First-principles data

LiMg2InO4 [I4/mmm] by QSGW => lowest direct quasiparticle bandgap at the QSGW level 7.28 eV
TiRuO3 [R-3] by QSGW => lowest direct quasiparticle bandgap at the QSGW level 2.04 eV